Simulation summary

cubic Cr3Si in #223, Ag_Cr, site fraction 1/24 | r2SCAN+rVV10 | density of states within about 0.4 eV of the Fermi level 0.713 states/eV per atom
tetragonal Ag2TlAlS4 in #82 | PBEsol | shear modulus (Hill average) 17.10 GPa | Young's modulus (Hill average) 47.14 GPa | elastic constant C11 80.08 GPa | elastic constant C12 58.74 GPa | elastic constant C13 57.44 GPa | elastic constant C33 75.19 GPa